GGA-PBEsol gives the point defect V_Al⁰ (12-fold site) in ThCr₄Al₈ (space group I4/mmm, tetragonal) (supercell of 26 atoms) an average nearest-neighbor outward relaxation at the defect site of -0.025 angstrom and a largest host-atom relaxation distance of 0.112 angstrom.

GGA-PBE predicts that a neutral Se-on-S antisite (site 2 of 3) in Cd6S3Se2Te (space group P3m1) (36-atom cell) has an average nearest-neighbor outward relaxation at the defect site of 0.088 angstrom and a largest host-atom relaxation distance of 0.090 angstrom.

GGA-PBE gives the point defect V_O⁰ (next to 1 Mo and 1 Re) in ReMoO₆ (space group P4mm, tetragonal) (supercell of 32 atoms) an average nearest-neighbor outward relaxation at the defect site of 0.154 angstrom and a largest host-atom relaxation distance of 0.316 angstrom.

r²SCAN gives the point defect V_In⁰ in w-InN (supercell of 36 atoms) an average nearest-neighbor outward relaxation at the defect site of 0.227 angstrom and a largest host-atom relaxation distance of 0.290 angstrom.

r²SCAN gives the point defect V_Al⁰ (next to 1 P and 3 Sb) in ordered AlP₀.₅Sb₀.₅ (space group P3m1, trigonal) (supercell of 36 atoms) an average nearest-neighbor outward relaxation at the defect site of -0.290 angstrom and a largest host-atom relaxation distance of 0.382 angstrom.

rev-vdW-DF2 gives the point defect V_B⁰ in AlBN₂ (space group Cm, monoclinic) (supercell of 32 atoms) an average nearest-neighbor outward relaxation at the defect site of 0.234 angstrom and a largest host-atom relaxation distance of 0.340 angstrom.

GGA-PBEsol predicts that the point defect V_Ta⁰ in TaWN₂ (space group P6̄m2, hexagonal) (supercell of 36 atoms) has an average nearest-neighbor outward relaxation at the defect site of 0.070 angstrom and a largest host-atom relaxation distance of 0.087 angstrom.

r²SCAN gives the point defect V_Cd⁰ (site 2 of 5) in ordered CdS₀.₂Te₀.₈ (space group Cm, monoclinic) (supercell of 30 atoms) an average nearest-neighbor outward relaxation at the defect site of 0.112 angstrom and a largest host-atom relaxation distance of 0.307 angstrom.

GGA-PBEsol predicts that the point defect V_Ta⁰ in Ti₂TaAl₅ (space group P4/mmm, tetragonal) (supercell of 32 atoms) has an average nearest-neighbor outward relaxation at the defect site of -0.035 angstrom and a largest host-atom relaxation distance of 0.051 angstrom.

r²SCAN predicts that the point defect Ge_Si⁰ (site 2 of 2) in ordered Ge₀.₂₅Si₀.₇₅O₂ (space group Cmmm, orthorhombic) (supercell of 24 atoms) has an average nearest-neighbor outward relaxation at the defect site of 0.064 angstrom and a largest host-atom relaxation distance of 0.081 angstrom.

GGA-PBEsol gives the point defect V_N⁰ (site 4 of 6) in Sc₃InAl₂N₆ (space group P3m1, trigonal) (supercell of 48 atoms) an average nearest-neighbor outward relaxation at the defect site of 0.020 angstrom and a largest host-atom relaxation distance of 0.073 angstrom.

GGA-PBE gives the point defect V_Zn⁰ (site 2 of 2) in ordered ZnSn₀.₅Ge₀.₅N₂ (space group Pc, monoclinic) (supercell of 32 atoms) an average nearest-neighbor outward relaxation at the defect site of 0.157 angstrom and a largest host-atom relaxation distance of 0.195 angstrom.

GGA-PBE predicts that a neutral Sc vacancy in Y2ScInN4 (space group R3m) (under -3.6% of biaxial strain in the (0001) plane, 32-atom cell) has an average nearest-neighbor outward relaxation at the defect site of 0.140 angstrom and a largest host-atom relaxation distance of 0.141 angstrom.

r²SCAN predicts that the point defect V_N⁰ (next to 1 Al and 3 In) in ordered In₀.₅Al₀.₅N (space group P3m1, trigonal) (supercell of 36 atoms) has an average nearest-neighbor outward relaxation at the defect site of -0.065 angstrom and a largest host-atom relaxation distance of 0.236 angstrom.

GGA-PBEsol predicts that a neutral Mg-on-Cd antisite in MgCdTe2 (space group R3m) (28-atom cell) has an average nearest-neighbor outward relaxation at the defect site of -0.022 angstrom and a largest host-atom relaxation distance of 0.024 angstrom.

PBE+D3(BJ) predicts that the point defect V_Bi⁰ (site 2 of 3) in BiSbTe₃ (space group Cm, monoclinic) (supercell of 40 atoms) has an average nearest-neighbor outward relaxation at the defect site of -0.086 angstrom and a largest host-atom relaxation distance of 0.260 angstrom.

GGA-PBEsol gives the point defect Si_Ti⁰ in TiSiN₂O (space group Cc, monoclinic) (supercell of 40 atoms) an average nearest-neighbor outward relaxation at the defect site of -0.149 angstrom and a largest host-atom relaxation distance of 0.202 angstrom.

GGA-PBE gives the point defect V_Ta⁰ in Ta₂O₅ (space group C2/m, monoclinic) (supercell of 28 atoms) an average nearest-neighbor outward relaxation at the defect site of 0.003 angstrom and a largest host-atom relaxation distance of 0.794 angstrom.

DFT-LDA gives a neutral Ni vacancy in Fe3CoPtNi (space group P3m1) (36-atom cell) an average nearest-neighbor outward relaxation at the defect site of -0.054 angstrom and a largest host-atom relaxation distance of 0.215 angstrom.

DFT-LDA predicts that the point defect V_C⁰ (site 4 of 6) in TaSiC₂ (space group P3m1, trigonal) (supercell of 36 atoms) has an average nearest-neighbor outward relaxation at the defect site of 0.215 angstrom and a largest host-atom relaxation distance of 0.537 angstrom.

GGA-PBEsol predicts that the point defect V_Mg⁰ in MgTaNbO₆ (space group P4̄2₁m, tetragonal) (supercell of 36 atoms) has an average nearest-neighbor outward relaxation at the defect site of 0.095 angstrom and a largest host-atom relaxation distance of 0.146 angstrom.

r²SCAN gives the point defect V_Hf⁰ (site 3 of 3) in ordered Hf₁.₅Zr₀.₅CN (space group Pmm2, orthorhombic) (supercell of 32 atoms) an average nearest-neighbor outward relaxation at the defect site of 0.124 angstrom and a largest host-atom relaxation distance of 0.138 angstrom.

GGA-PBEsol gives the point defect V_In⁰ (site 1 of 2) in ordered In₀.₅Ga₀.₂₅Al₀.₂₅P (space group I4̄, tetragonal) (supercell of 32 atoms) an average nearest-neighbor outward relaxation at the defect site of 0.041 angstrom and a largest host-atom relaxation distance of 0.116 angstrom.

GGA-PBEsol gives the point defect P_Al⁰ in InGaAlP₃ (space group P3m1, trigonal) (supercell of 24 atoms) an average nearest-neighbor outward relaxation at the defect site of -0.036 angstrom and a largest host-atom relaxation distance of 0.196 angstrom.

GGA-PBEsol gives the point defect Ag_Li⁰ in ordered Na₀.₅Li₀.₅AgCl₂ (space group Pmm2, orthorhombic) (supercell of 32 atoms) an average nearest-neighbor outward relaxation at the defect site of 0.079 angstrom and a largest host-atom relaxation distance of 0.105 angstrom.

GGA-PBEsol predicts that the point defect Pt_Pd⁰ in L12 Pd₃Pt (supercell of 32 atoms) has an average nearest-neighbor outward relaxation at the defect site of 0.001 angstrom and a largest host-atom relaxation distance of 0.006 angstrom.

GGA-PBE gives a neutral Mg vacancy in hexagonal CsMgCl3 (space group P63/mmc) (30-atom cell) an average nearest-neighbor outward relaxation at the defect site of 0.156 angstrom and a largest host-atom relaxation distance of 0.160 angstrom.

GGA-PBEsol predicts that the point defect As_Sb⁰ (site 3 of 4) in ordered Ga₀.₅Al₀.₅As₀.₅Sb₀.₅ (space group Pm, monoclinic) (supercell of 32 atoms) has an average nearest-neighbor outward relaxation at the defect site of -0.117 angstrom and a largest host-atom relaxation distance of 0.172 angstrom.

r²SCAN gives the point defect V_Ti⁰ (site 1 of 2) in ordered Hf₀.₂Zr₀.₄Ti₀.₄N (space group Cm, monoclinic) (supercell of 30 atoms) an average nearest-neighbor outward relaxation at the defect site of 0.128 angstrom and a largest host-atom relaxation distance of 0.165 angstrom.

r²SCAN gives the point defect V_Mo⁰ in TiNbMoSi₆ (space group P2, monoclinic) (supercell of 36 atoms) an average nearest-neighbor outward relaxation at the defect site of -0.048 angstrom and a largest host-atom relaxation distance of 0.141 angstrom.

GGA-PBEsol predicts that a neutral P vacancy (next to 6 Os and 3 Ti) in TiOsP (space group P31m) (27-atom cell) has an average nearest-neighbor outward relaxation at the defect site of -0.138 angstrom and a largest host-atom relaxation distance of 0.270 angstrom.

GGA-PBEsol gives the point defect V_Ga⁰ (site 6 of 6) in Ga₆N₅As (space group P3m1, trigonal) (supercell of 36 atoms) (remark: doubtful: the result may have an error that comes from the set-up or the analysis) an average nearest-neighbor outward relaxation at the defect site of 0.047 angstrom.